Simulation summary

Fe2Co3Si (space group P-3m1) by HSE06 hybrid DFT => c13 105.8 GPa, c33 404.1 GPa, c44 108.0 GPa, maximum site-projected spin moment 3.321 μB, polycrystalline Poisson's ratio ν (Hill average) 0.253, polycrystalline longitudinal sound velocity 6.881 km s⁻¹
ordered Mg0.5Zn0.5Se (space group R-3m), -3.6% equibiaxial strain in (10-10) by ωB97X => calculated band gap 5.4 eV
Zr5Te (space group Cmmm), at a pressure of 8 GPa by r2SCAN meta-GGA => atomic volume 21 A^3/atom
Bi2SeO6 (space group Ccce) by r2SCAN+D4 (remark: without LO-TO splitting) => highest-frequency Γ mode without LO–TO splitting 864 cm^-1
WMoGe2Si2 (space group Cm) by DFT (PBEsol) => bulk modulus B0 204 GPa
Li4H2O2BrCl (space group Pm) by DFT (PBEsol) => wavenumber of the lowest-lying optical phonon at the Brillouin zone centre (negative if imaginary) 60.53 cm^-1, mean clamped-ion dielectric constant 3.037, directionally averaged long-wavelength refractive index 1.743
Rh2CdIn (space group P4/mmm) by HSE06 hybrid DFT => θD^el 335.4 K
Cu3PSe4 (space group P-43m) by r2SCAN meta-GGA => bulk modulus B0 71 GPa